We ran LAK on r²SCAN geometries on Te-doped InAlP2 (P4̅m2), 3.12% Te_P, 6.8×10²⁰ cm⁻³ (ordered alloy, periodic array of neutral dopants, at the undoped r2SCAN lattice, no spin-orbit coupling) (remark: the same calculation in HSE06 missed its lab check) and found that its electron optical mass (pristine host, rigid-band model, same carrier concentration) is 0.462 m0 and its unscreened plasma frequency ħω_p (rigid-band model of the undoped host, same electron density) is 1.43 eV.